{"compound": "Cs3RbS2", "space_group": "P-4m2, No. 115", "method": "PET-OMat-S (machine-learned potential)", "remark": "without LO-TO splitting", "maximum zone-center phonon frequency (no LO-TO splitting) [cm^-1]": 164}
{"compound": "BaSr2Te3", "space_group": "P-3m1, No. 164", "method": "r²SCAN", "remark": "without LO-TO splitting", "maximum zone-center phonon frequency (no LO-TO splitting) [cm^-1]": 151}
{"compound": "Sn2GeSi", "space_group": "Pmm2, No. 25", "method": "AM05", "remark": "without LO-TO splitting", "maximum zone-center phonon frequency (no LO-TO splitting) [cm^-1]": 339}
{"compound": "Ca2ZrSnN4", "space_group": "P2/m, No. 10", "system": "at 4 gigapascals", "method": "HSE", "remark": "without LO-TO splitting", "maximum zone-center phonon frequency (no LO-TO splitting) [cm^-1]": 651}
{"compound": "Ga2Al2As3Sb", "space_group": "Amm2, No. 38", "method": "PET-MAD-S 1.6 (machine-learned potential)", "remark": "without LO-TO splitting", "maximum zone-center phonon frequency (no LO-TO splitting) [cm^-1]": 358}
{"compound": "chalcopyrite ZnSnN2", "space_group": "I-42d", "system": "+1% biaxial strain in the (001) plane", "method": "r²SCAN", "remark": "without LO-TO splitting", "maximum zone-center phonon frequency (no LO-TO splitting) [cm^-1]": 654}
{"compound": "Sr4SnS5", "space_group": "I4/mmm", "method": "r²SCAN", "remark": "without LO-TO splitting", "maximum zone-center phonon frequency (no LO-TO splitting) [cm^-1]": 268}
{"compound": "Zr4PdAu", "space_group": "Cmmm, No. 65", "method": "HSE", "remark": "without LO-TO splitting", "maximum zone-center phonon frequency (no LO-TO splitting) [cm^-1]": 231}
{"compound": "Y2Cu2GeSn", "space_group": "P3m1, No. 156", "method": "PET-OMAD-S (machine-learned potential)", "remark": "without LO-TO splitting", "maximum zone-center phonon frequency (no LO-TO splitting) [cm^-1]": 212}
{"compound": "Rb4ZnP2", "space_group": "R-3m", "method": "r²SCAN", "remark": "without LO-TO splitting", "maximum zone-center phonon frequency (no LO-TO splitting) [cm^-1]": 414}
{"compound": "ZnBiO2I", "space_group": "I4mm, No. 107", "method": "SOGGA11", "remark": "doubtful: it relaxed to a cell whose proportions differ from the given one's by over 8%; without LO-TO splitting", "maximum zone-center phonon frequency (no LO-TO splitting) [cm^-1]": 499}
{"compound": "ScAsO3", "space_group": "R3m", "system": "on the lattice of YAsO3", "method": "DFT-LDA", "remark": "without LO-TO splitting", "maximum zone-center phonon frequency (no LO-TO splitting) [cm^-1]": 653}
{"compound": "W3MoS5Se3", "space_group": "P3m1, No. 156", "method": "r²SCAN+D3(BJ)", "remark": "without LO-TO splitting", "maximum zone-center phonon frequency (no LO-TO splitting) [cm^-1]": 467}
{"compound": "AuCu2SbS4", "space_group": "I-42m, No. 121", "method": "GGA-PBEsol", "remark": "without LO-TO splitting", "maximum zone-center phonon frequency (no LO-TO splitting) [cm^-1]": 305}
{"compound": "RbScO2", "space_group": "P63/mmc, No. 194", "system": "at 6 gigapascals", "method": "GGA-PBEsol", "remark": "without LO-TO splitting", "maximum zone-center phonon frequency (no LO-TO splitting) [cm^-1]": 611}
{"compound": "ZrSnSe3Te", "space_group": "P3m1", "method": "r²SCAN+rVV10", "remark": "without LO-TO splitting", "maximum zone-center phonon frequency (no LO-TO splitting) [cm^-1]": 246}